Calculated properties

NbSe<sub>2</sub> (niobium diselenide), 2D sheet
functional: DFT (LDA)
DOS within ~0.2 eV of E<sub>F</sub>: 0.890 states/eV per atom

TaS2, sheet, two layers, parallel, S over Ta
functional: DFT-PBE
DOS within ~0.2 eV of E<sub>F</sub>: 0.483 states/eV per atom

HfSeTe, 2D sheet, bilayer, parallel stacking, Te over Se
functional: PBE+D3(BJ)
DOS within ~0.2 eV of E<sub>F</sub>: 0.214 states/eV per atom
adhesion energy between the two layers: 0.288 J/m^2

SnSeTe, sheet, two layers, turned 180°, Te over Te
functional: PBE+D3(BJ)
DOS within ~0.2 eV of E<sub>F</sub>: 0.285 states/eV per atom
adhesion energy between the two layers: 0.432 J/m^2

Ti<sub>2</sub>Te<sub>2</sub>P, 2D sheet
functional: r2SCAN+D3(BJ)
DOS within ~0.2 eV of E<sub>F</sub>: 0.401 states/eV per atom

ZnAl<sub>2</sub>S<sub>4</sub> (zinc thioaluminate), 2D sheet, bilayer, parallel stacking, S over Al
functional: DFT (LDA)
DOS within ~0.2 eV of E<sub>F</sub>: 0.109 states/eV per atom

VSSe, sheet, two layers, turned 180°, Se over Se
functional: DFT (LDA)
DOS within ~0.2 eV of E<sub>F</sub>: 0.743 states/eV per atom
spin polarisation near the Fermi level: 2.00 %
maximum spin magnetic moment on a single atom: 0.418 μB

ZrCl (zirconium monochloride), 2D sheet, 180°-twisted bilayer, Cl-on-Zr stacking
functional: PBE+D3(BJ)
remark: doubtful
DOS within ~0.2 eV of E<sub>F</sub>: 0.244 states/eV per atom

FeBr<sub>2</sub> (iron(II) bromide), 2D sheet
functional: r2SCAN+rVV10
DOS within ~0.2 eV of E<sub>F</sub>: 0.839 states/eV per atom
spin polarisation near the Fermi level: -100 %
maximum spin magnetic moment on a single atom: 3.580 μB

PtTe, 2D sheet, 180°-twisted bilayer, Te-on-Pt stacking
functional: DFT (r2SCAN)
DOS within ~0.2 eV of E<sub>F</sub>: 0.484 states/eV per atom

ZrSeTe, 2D sheet, bilayer, parallel stacking, Se over Se
functional: DFT-PBEsol
DOS within ~0.2 eV of E<sub>F</sub>: 0.262 states/eV per atom

CoI2, sheet
functional: rev-vdW-DF2
DOS within ~0.2 eV of E<sub>F</sub>: 0.874 states/eV per atom
spin polarisation near the Fermi level: 99.10 %
maximum spin magnetic moment on a single atom: 0.893 μB

TaSe<sub>2</sub> (tantalum diselenide), 2D sheet, bilayer, parallel stacking, Se over Se
functional: DFT-PBE
DOS within ~0.2 eV of E<sub>F</sub>: 0.796 states/eV per atom

TiSe<sub>2</sub> (titanium diselenide), 2D sheet, bilayer, parallel stacking, Se over Se
functional: DFT-PBE
DOS within ~0.2 eV of E<sub>F</sub>: 0.289 states/eV per atom

B2CTe, sheet
functional: rev-vdW-DF2
DOS within ~0.2 eV of E<sub>F</sub>: 0.264 states/eV per atom

GaCBr, 2D sheet, bilayer, parallel stacking, Br over C
functional: r2SCAN+D3(BJ)
remark: doubtful
DOS within ~0.2 eV of E<sub>F</sub>: 0.125 states/eV per atom